Computed values

We ran r2SCAN on the Np-Bi compound NpBi<sub>3</sub> in Pm-3m, #221 and found that its photon-energy span of the hyperbolic band is 0.00 eV, its CIELAB chroma is 3, its L* value is 86, its colour coordinate a* is -1, its CIELAB b* is 3 and its smallest principal value of ħω_p is 5.42 eV.
When the Sc-Ag-In compound ScAgIn<sub>2</sub> in P4/mmm, #123 is calculated with r2SCAN, the photon-energy span of the hyperbolic band is 0.00 eV, the CIELAB chroma is 7, the L* value is 80, the colour coordinate a* is -2, the CIELAB b* is 6 and the smallest principal value of ħω_p is 5.48 eV.
When lanthanum carbide (La<sub>2</sub>C<sub>3</sub>) in I-43d, #220 is calculated with r2SCAN, the photon-energy span of the hyperbolic band is 0.00 eV, the CIELAB chroma is 20, the L* value is 68, the colour coordinate a* is -8, the CIELAB b* is 18.2 and the smallest principal value of ħω_p is 1.41 eV.
We ran r2SCAN+rVV10 on Au<sub>2</sub>TeSe<sub>2</sub> in C2/m, #12 and found that its photon-energy span of the hyperbolic band is 0.00 eV, its CIELAB chroma is 1, its L* value is 80.6, its colour coordinate a* is -1, its CIELAB b* is 1 and its smallest principal value of ħω_p is 3.01 eV.
When the Ca-Ni compound CaNi<sub>3</sub> in R-3m, #166 is calculated with r2SCAN+rVV10, the photon-energy span of the hyperbolic band is 0.00 eV, the CIELAB chroma is 4, the L* value is 81, the colour coordinate a* is 0.00, the CIELAB b* is 4 and the smallest principal value of ħω_p is 2.73 eV.
When lutetium germanide (Lu<sub>11</sub>Ge<sub>10</sub>) in I4/mmm, #139 is calculated with r2SCAN, the photon-energy span of the hyperbolic band is 0.00 eV, the CIELAB chroma is 1, the L* value is 75, the colour coordinate a* is 1, the CIELAB b* is -1 and the smallest principal value of ħω_p is 1.16 eV.
We ran r2SCAN on the Mn-Cu-Al compound MnCuAl<sub>2</sub> in I4/mmm, #139 and found that its photon-energy span of the hyperbolic band is 0.00 eV, its CIELAB chroma is 3, its L* value is 81.9, its colour coordinate a* is -3, its CIELAB b* is 0.0 and its smallest principal value of ħω_p is 2.71 eV.
We ran r2SCAN+rVV10 on scandium iridium silicide (ScIrSi) in Pnma, #62 and found that its photon-energy span of the hyperbolic band is 0.00 eV, its CIELAB chroma is 1, its L* value is 73, its colour coordinate a* is 0.00, its CIELAB b* is 1 and its smallest principal value of ħω_p is 1.52 eV.
We ran r2SCAN on the Ba-Cd-Ga compound BaCdGa<sub>3</sub> in I-4m2, #119 and found that its photon-energy span of the hyperbolic band is 0.00 eV, its CIELAB chroma is 0.0, its L* value is 81, its colour coordinate a* is 0.00, its CIELAB b* is 0.0 and its smallest principal value of ħω_p is 4.10 eV.
We ran r2SCAN on the Hf-Ti compound HfTi<sub>3</sub> in P6<sub>3</sub>/mmc, #194 and found that its photon-energy span of the hyperbolic band is 0.00 eV, its CIELAB chroma is 3, its L* value is 82, its colour coordinate a* is -2, its CIELAB b* is 2 and its smallest principal value of ħω_p is 3.64 eV.
When the Ga-Sn-Bi compound GaSn<sub>2</sub>Bi in I-42d, #122 is calculated with r2SCAN+rVV10, the photon-energy span of the hyperbolic band is 0.00 eV, the CIELAB chroma is 5, the L* value is 73, the colour coordinate a* is -1, the CIELAB b* is -5 and the smallest principal value of ħω_p is 1.53 eV.
When titanium ruthenium oxide (TiRuO<sub>4</sub>) in Cmmm, #65 is calculated with r2SCAN, the photon-energy span of the hyperbolic band is 0.00 eV, the CIELAB chroma is 13, the L* value is 54, the colour coordinate a* is 8, the CIELAB b* is -10 and the α<sub>sol</sub> (flat surface) is 68 %.